Simulation summary

Compound  Symmetry  System  Functional  Remark  Result
triclinic C₆H₈O₄Zn  P-1  electrons  r²SCAN with spin–orbit coupling  The electrons are so heavy that they may hop rather than move in bands, which the calculation assumes  maximum PF/τ at 600 K 12 ×10¹⁰ W/(m K² s); maximum PF/τ at 900 K 13 ×10¹⁰ W/(m K² s)
Gd0.75Y1.25Ti2O7  Fd-3m  random alloy  DFT-r2SCAN  -  total spin moment per atom 0.00 μB/atom
Ag2CdSnTe2Se2  Fmm2  -  r²SCAN+rVV10  -  √⟨u²⟩ per Cartesian component for Ag at 0 K 0.058 Å; √⟨u²⟩ per Cartesian component for Cd at 0 K 0.051 Å; √⟨u²⟩ per Cartesian component for Sn at 0 K 0.042 Å; √⟨u²⟩ per Cartesian component for Te at 0 K 0.045 Å; √⟨u²⟩ per Cartesian component for Se at 0 K 0.049 Å
trigonal TlCrPuO₆  P-31c  -  DFT-r2SCAN  -  calculated Eg^SOC 0.35 eV
tin disulfide/bismuth selenide van der Waals heterostructure  -  -  HSE06 with a spin-orbit shift  -  calculated bandgap of the bottom layer 0.792 eV; calculated bandgap of the top layer 2.457 eV
monoclinic Sr₄AlNbO₈  P2₁/c  Ni(Nb) center, in the growth that favours it most  r²SCAN with HSE06 band edges  -  formation energy (EF = Eg/2) 0.01 eV
orthorhombic iron diphosphide (001)/CdSb-type zinc monoarsenide (001) stack  -  -  r²SCAN+rVV10 with HSE06 band edges  -  VBO (film − the substrate) -0.48 eV; CBO (film − the substrate) 0.15 eV
monoclinic Au(H₅O₂)(NO₃)₄·H₂O  C2/c  197Au Mössbauer spectrum  r²SCAN+rVV10  -  Au quadrupole splitting 0.25 mm/s; principal component of the electric field gradient at the gold site 2.11 ×10²¹ V/m²; electric field gradient asymmetry η at the gold nucleus 0.89
monoclinic Ag₅Au₂Te₄  C2/m  -  r²SCAN+rVV10  -  principal component of the electric field gradient at the gold site 26.6 ×10²¹ V/m²; electric field gradient asymmetry η at the gold nucleus 0.08; Au NQCC (absolute value) 352 MHz; max. NQR freq. (Au) 176 MHz
monoclinic La₄NiSn  P2₁/m  -  DFT-r2SCAN  -  principal component of the electric field gradient at the nickel site 6.92 ×10²¹ V/m²; electric field gradient asymmetry η at the nickel nucleus 0.64; Ni NQCC (absolute value) 27.1 MHz; max. NQR freq. (Ni) 14.5 MHz; principal component of the electric field gradient at the tin site -5.41 ×10²¹ V/m²; electric field gradient asymmetry η at the tin nucleus 0.34
triclinic niobium pentoxide (Nb₂O₅)  P1  S(O) center, site 1a at 0.62 0.4 0.85, in the growth that favours it most  r²SCAN with HSE06 band edges  further charges may be stable  energy of formation for net charge +3 with the electron chemical potential at the VBM -4.08 eV; energy of formation for net charge +2 with the electron chemical potential at the VBM -2.90 eV; energy of formation for net charge 0 with the electron chemical potential at the VBM 1.18 eV
monoclinic Ba₂Y₂O₅  C2/m  Hᵢ center, in the growth that favours it most  r²SCAN with HSE06 band edges  -  formation energy (EF = Eg/2) 0.42 eV
Dion–Jacobson CsBa₂Ta₃O₁₀  -  W(Ta) center, site 2h at 0.5 0.5 0.21, in the growth that favours it most  r²SCAN with HSE06 band edges  further charges may be stable  energy of formation for net charge +1 with the electron chemical potential at the VBM -2.75 eV; energy of formation for net charge 0 with the electron chemical potential at the VBM 0.26 eV
black dioptase (copper metasilicate)  R-3  V(Si)⁰ center, Si-rich  DFT-r2SCAN  -  formation energy without structural relaxation 15.17 eV
Co2Ni5Cu2  C2/m  -  r²SCAN with spin–orbit coupling  -  magnetic anisotropy constant K 0.63 MJ/m³; E_MCA 0.054 meV per magnetic atom; magnetic anisotropy field HK 1.9 T; dimensionless magnetic hardness (κ) 1.07; upper bound on (BH)_max 136 kJ/m³
tetragonal ScMgIr  I4mm  -  DFT-r2SCAN  -  principal component of the electric field gradient at the iridium site -3.92 ×10²¹ V/m²; electric field gradient asymmetry η at the iridium nucleus 0.00; Ir NQCC (absolute value) 77.3 MHz; max. NQR freq. (Ir) 38.7 MHz